Within r2SCAN+rVV10, Rh on Ge's site in alpha-GeTe [R3m] (remark: this charge state isn't settled) is found to have a d_min(Rh–Te), q = 0 of 2.70 angstrom, a distance of the Rh atom from the lattice site, charge 0 of 0.24 angstrom, a d_min(Rh–Ge), q = -3 of 2.43 angstrom and a distance of the Rh atom from the lattice site, charge -3 of 2.93 angstrom.